According to DFT (r2SCAN), AlAgSe2 [P-4m2] (+2.4% biaxial strain in the (001) plane, other dimensions held) has an energy relative to the unstrained cell of 10.50 meV/atom and a mean in-plane stress, positive in tension of 2.754 GPa.

At the GFN1-xTB (tight binding) level, Ti [P6/mmm] (+0.75% uniaxial strain along [0001]) shows an energy relative to the unstrained cell of 1.075 meV/atom and a uniaxial stress, positive in tension of 1.512 GPa.